Relaxed structures from a DFT study of these cases:
- an O dangling bond (backed by three Hf) with F in place of the O near the interface of amorphous HfO2 on monolayer MoS2
- an O dangling bond (backed by three Hf) near the interface of amorphous HfO2 on monolayer MoS2

They can include metastable forms and reference structures, such as a clean host or a free molecule. Learned potentials proposed many of the starting structures, and made any amorphous part.

A periodic cell (FH7Hf46Mo16O95S32), relaxed in r2SCAN+rVV10:
197
Lattice="12.6898 0 0 0 10.9897 0 0 0 19.6023" pbc="T T T"
S 1.316 1.433 1.533
S 4.464 1.44 1.529
S 7.641 1.431 1.496
S 10.842 1.44 1.532
S 6.053 4.173 1.511
S 9.254 4.158 1.508
S 12.429 4.163 1.518
S 1.322 6.922 1.505
S 4.458 6.941 1.538
S 7.642 6.926 1.476
S 10.838 6.91 1.466
S 2.908 9.692 1.514
S 6.053 9.691 1.527
S 9.24 9.705 1.483
S 12.438 9.69 1.476
S 2.888 4.173 1.553
Mo 9.235 6.013 3.028
Mo 7.652 8.756 3.034
Mo 10.841 8.754 3.007
Mo 2.891 0.519 3.095
Mo 6.062 0.524 3.078
Mo 9.231 0.522 3.058
Mo 12.419 0.504 3.077
Mo 1.308 3.257 3.106
Mo 4.483 3.264 3.093
Mo 7.652 3.265 3.054
Mo 10.835 3.271 3.087
Mo 2.895 6.012 3.091
Mo 6.069 6.016 3.058
Mo 12.419 6.01 3.054
Mo 1.317 8.756 3.051
Mo 4.481 8.767 3.085
S 1.289 1.412 4.646
S 7.649 1.442 4.624
S 10.805 1.42 4.634
S 6.084 4.192 4.623
S 9.231 4.199 4.615
S 12.41 4.203 4.641
S 1.306 6.932 4.628
S 4.497 6.929 4.635
S 7.663 6.935 4.595
S 10.81 6.932 4.571
S 9.252 9.643 4.555
S 12.415 9.64 4.586
S 2.887 9.665 4.638
S 6.086 9.672 4.632
S 4.484 1.431 4.652
S 2.907 4.183 4.662
H 8.996 10.116 6.68
H 11.245 7.444 6.954
O 2.473 2.051 7.23
H 8.989 3.409 7.155
O 12.036 2.58 7.336
O 11.87 10.671 7.265
H 6.272 5.429 7.417
O 12.116 7.52 7.365
O 9.123 10.79 7.358
Hf 10.695 1.201 7.545
O 6.694 6.297 7.545
O 1.566 4.768 7.614
O 3.617 6.618 7.638
O 5.304 3.876 7.793
O 4.284 9.803 7.818
O 8.919 2.814 7.922
O 1.878 9.79 7.963
Hf 3.077 0.527 8.322
O 5.149 1.093 8.266
Hf 1.01 2.858 8.341
Hf 3.568 4.723 8.274
O 10.99 4.99 8.343
Hf 12.632 9.296 8.401
O 7.546 8.971 8.482
Hf 0.075 5.825 8.566
Hf 3.225 8.229 8.626
Hf 6.569 2.593 8.661
Hf 5.959 10.209 8.844
O 1.268 7.519 9.058
O 7.479 0.673 9.256
O 1.013 1.115 9.298
Hf 7.186 7.033 9.257
O 10.442 0.72 9.446
O 9.096 6.43 9.427
O 10.686 8.845 9.413
Hf 9.082 10.056 9.407
O 2.951 3.195 9.59
O 7.456 4.406 9.567
Hf 9.589 4.397 9.611
O 5.278 8.084 9.564
O 0.552 4.258 9.895
O 3.689 5.54 10.165
O 3.142 0.185 10.325
O 0.412 9.712 10.357
O 5.934 2.54 10.53
O 12.175 6.545 10.453
O 11.1 3.185 10.585
O 3.035 8.298 10.751
O 5.766 10.566 10.779
Hf 10.197 7.348 10.946
O 8.425 8.532 10.855
O 8.537 2.651 11.023
O 6.48 6.222 11.097
Hf 1.138 0.525 11.191
Hf 0.854 7.947 11.174
Hf 10.29 1.563 11.331
Hf 4.6 6.979 11.278
O 8.86 10.925 11.322
Hf 7.085 1.059 11.425
O 10.237 5.335 11.385
Hf 2.937 3.988 11.454
Hf 6.84 4.162 11.569
Hf 12.183 4.665 11.636
Hf 4.013 10.193 11.86
O 1.492 5.409 11.97
O 1.77 2.301 12.096
O 11.62 8.267 12.136
O 12.023 0.758 12.213
O 4.882 4.229 12.297
O 5.206 8.597 12.492
O 2.046 10.24 12.484
Hf 8.244 9.293 12.762
O 4.521 0.64 13.044
O 9.267 7.39 13.005
O 1.506 7.878 13.027
O 6.858 2.429 13.059
O 8.189 4.685 13.063
O 3.743 6.526 13.114
O 7.111 10.869 13.176
O 9.788 1.696 13.318
O 12.294 3.581 13.377
O 9.927 9.83 13.548
O 2.778 4.018 13.692
O 12.187 6.16 13.671
Hf 1.773 6.066 13.987
Hf 1.313 2.593 14.143
Hf 11.049 7.948 14.072
Hf 11.158 0.36 14.16
O 6.027 5.949 14.203
Hf 8.535 3.022 14.313
Hf 4.984 7.717 14.32
Hf 5.893 0.912 14.433
Hf 4.639 4.466 14.449
Hf 8.06 6.298 14.424
O 7.171 8.316 14.397
Hf 1.592 9.454 14.377
O 12.249 9.599 14.543
O 1.711 0.542 14.666
O 3.554 9.108 14.824
O 4.795 2.511 15.144
Hf 11.565 4.785 15.192
O 10.002 6.192 15.166
O 0.937 4.561 15.329
O 12.437 1.749 15.355
O 1.351 7.535 15.371
O 10.188 3.27 15.479
O 7.827 4.555 15.545
O 3.45 5.856 15.461
O 7.542 1.759 15.561
O 5.705 10.331 15.661
O 10.172 0.515 15.846
O 9.981 8.713 15.915
O 2.268 2.593 16.108
O 5.221 7.801 16.349
O 12.007 6.515 16.46
Hf 7.015 8.924 16.533
O 5.3 4.518 16.604
O 7.868 7.004 16.561
O 1.65 9.678 16.636
Hf 1.288 0.722 16.716
Hf 3.872 9.514 16.841
Hf 11.232 2.086 17.055
Hf 4.245 2.45 17.108
O 11.842 4.073 17.173
Hf 10.223 7.125 17.156
O 3.342 0.53 17.301
Hf 1.236 3.979 17.298
Hf 0.861 7.723 17.255
O 8.097 10.416 17.321
O 12.091 0.129 17.426
Hf 7.219 5.075 17.364
Hf 3.819 5.984 17.446
Hf 10.304 10.17 17.399
Hf 7.758 1.51 17.532
O 3.062 7.915 17.802
O 5.805 1.542 17.922
O 1.66 5.909 17.854
O 11.706 8.482 17.924
O 0.561 2.209 18.021
O 7.805 3.404 18.14
O 3.268 3.988 18.051
O 5.617 9.427 18.127
O 9.757 1.276 18.212
O 9.205 5.621 18.199
O 5.678 6.112 18.516
F 9.275 8.489 18.451
H 5.823 10.279 18.54
H 9.6 4.845 18.613
H 5.846 6.927 19.004

A periodic cell (FH7Hf46Mo16O95S32), relaxed in HSE06+D3(BJ):
197
Lattice="12.6898 0 0 0 10.9897 0 0 0 19.6023" pbc="T T T"
S 1.282 1.416 1.546
S 4.438 1.422 1.541
S 7.617 1.416 1.523
S 9.225 4.148 1.536
S 6.029 4.157 1.531
S 12.393 4.15 1.538
S 1.288 6.905 1.52
S 4.433 6.923 1.55
S 7.616 6.912 1.506
S 10.806 6.897 1.499
S 2.876 9.675 1.526
S 6.026 9.673 1.542
S 9.207 9.687 1.516
S 12.401 9.675 1.5
S 10.808 1.425 1.559
S 2.858 4.155 1.56
Mo 9.206 5.999 3.04
Mo 1.286 8.741 3.046
Mo 7.619 8.741 3.041
Mo 10.81 8.741 3.018
Mo 2.861 0.504 3.085
Mo 6.032 0.507 3.073
Mo 9.202 0.506 3.067
Mo 12.391 0.49 3.077
Mo 1.278 3.241 3.096
Mo 4.452 3.248 3.082
Mo 7.623 3.25 3.059
Mo 10.805 3.257 3.09
Mo 2.865 5.995 3.078
Mo 6.039 5.999 3.058
Mo 12.39 5.995 3.055
Mo 4.45 8.751 3.076
S 9.218 9.628 4.548
S 1.267 1.4 4.619
S 4.452 1.416 4.62
S 7.614 1.425 4.606
S 10.782 1.407 4.615
S 2.876 4.168 4.626
S 6.047 4.174 4.6
S 9.201 4.182 4.601
S 12.387 4.186 4.617
S 1.281 6.917 4.599
S 4.46 6.914 4.606
S 7.628 6.919 4.581
S 10.786 6.918 4.562
S 12.39 9.627 4.568
S 2.857 9.651 4.608
S 6.048 9.657 4.608
H 9.031 10.119 6.67
H 11.295 7.437 6.91
H 9.006 3.404 7.139
O 2.483 2.039 7.227
O 12.053 2.572 7.338
O 12.147 7.521 7.347
O 11.885 10.667 7.259
H 6.297 5.431 7.442
O 9.145 10.784 7.354
Hf 10.716 1.197 7.539
O 1.589 4.768 7.621
O 6.733 6.289 7.557
O 3.627 6.617 7.658
O 5.323 3.885 7.811
O 4.297 9.807 7.825
O 8.944 2.815 7.904
O 1.893 9.79 7.954
Hf 3.086 0.525 8.319
O 5.166 1.094 8.265
Hf 1.031 2.86 8.333
Hf 3.587 4.727 8.294
O 11.003 5.013 8.335
Hf 12.647 9.294 8.393
O 7.559 8.984 8.49
Hf 0.092 5.828 8.564
Hf 3.235 8.237 8.621
Hf 6.583 2.595 8.667
Hf 5.972 10.221 8.844
O 1.275 7.531 9.056
O 7.493 0.672 9.257
O 1.048 1.122 9.3
Hf 7.205 7.051 9.258
O 10.456 0.718 9.439
O 9.103 6.426 9.439
O 10.705 8.839 9.405
Hf 9.104 10.056 9.404
O 2.953 3.208 9.596
O 7.493 4.371 9.576
Hf 9.617 4.403 9.603
O 5.296 8.084 9.561
O 0.537 4.256 9.874
O 3.719 5.523 10.187
O 3.162 0.176 10.324
O 0.429 9.72 10.348
O 5.959 2.534 10.537
O 12.209 6.545 10.456
O 11.102 3.186 10.591
O 3.054 8.29 10.736
O 5.786 10.561 10.777
Hf 10.224 7.344 10.938
O 8.459 8.532 10.857
O 8.553 2.632 11.046
O 6.49 6.21 11.076
Hf 1.167 0.524 11.189
Hf 0.872 7.962 11.17
Hf 10.307 1.559 11.33
Hf 4.62 6.984 11.27
O 8.882 10.919 11.318
Hf 7.107 1.053 11.428
O 10.268 5.339 11.374
Hf 2.981 3.974 11.475
Hf 6.869 4.151 11.573
Hf 12.208 4.661 11.63
Hf 4.039 10.198 11.861
O 1.519 5.37 11.974
O 1.807 2.289 12.104
O 11.645 8.261 12.127
O 12.048 0.761 12.203
O 4.92 4.205 12.315
O 5.207 8.589 12.492
O 2.07 10.228 12.475
Hf 8.28 9.292 12.763
O 4.56 0.64 13.037
O 9.293 7.392 13.005
O 1.539 7.864 13.015
O 6.889 2.417 13.065
O 8.212 4.68 13.067
O 3.776 6.506 13.108
O 7.137 10.86 13.171
O 9.822 1.691 13.316
O 12.328 3.581 13.372
O 9.96 9.826 13.546
O 2.812 4.009 13.697
O 12.216 6.157 13.673
Hf 1.8 6.056 13.977
Hf 11.194 0.356 14.148
Hf 1.34 2.59 14.14
Hf 11.076 7.949 14.062
O 6.058 5.949 14.204
Hf 8.569 3.019 14.309
Hf 5.004 7.705 14.316
Hf 5.926 0.914 14.427
Hf 4.67 4.466 14.45
Hf 8.09 6.297 14.427
O 7.194 8.311 14.39
Hf 1.62 9.442 14.37
O 12.281 9.596 14.517
O 1.728 0.529 14.661
O 3.58 9.099 14.82
O 4.828 2.507 15.149
Hf 11.599 4.785 15.189
O 10.038 6.2 15.164
O 12.468 1.744 15.346
O 0.968 4.55 15.322
O 1.362 7.529 15.358
O 10.223 3.272 15.465
O 7.863 4.557 15.543
O 3.481 5.859 15.454
O 7.574 1.758 15.557
O 5.73 10.333 15.655
O 10.215 0.51 15.836
O 10.042 8.706 15.912
O 2.293 2.578 16.101
O 5.242 7.807 16.344
O 12.038 6.485 16.482
Hf 7.026 8.928 16.525
O 5.326 4.523 16.597
O 7.893 7.008 16.555
O 1.682 9.667 16.625
Hf 1.318 0.712 16.706
Hf 3.893 9.502 16.835
Hf 11.266 2.074 17.042
Hf 4.271 2.432 17.105
O 11.877 4.051 17.162
Hf 10.265 7.125 17.157
Hf 0.894 7.706 17.247
O 3.365 0.522 17.298
Hf 1.264 3.965 17.29
O 8.129 10.409 17.299
O 12.121 0.126 17.421
Hf 7.25 5.072 17.359
Hf 3.845 5.97 17.441
Hf 10.339 10.169 17.385
Hf 7.787 1.505 17.526
O 1.698 5.893 17.848
O 3.084 7.903 17.793
O 5.836 1.538 17.918
O 11.752 8.467 17.918
O 0.594 2.197 18.009
O 3.295 3.975 18.036
O 7.833 3.399 18.125
O 5.635 9.444 18.118
O 9.784 1.265 18.195
O 9.226 5.63 18.203
O 5.699 6.087 18.52
F 9.334 8.504 18.455
H 5.829 10.305 18.506
H 9.613 4.859 18.623
H 5.866 6.863 19.06
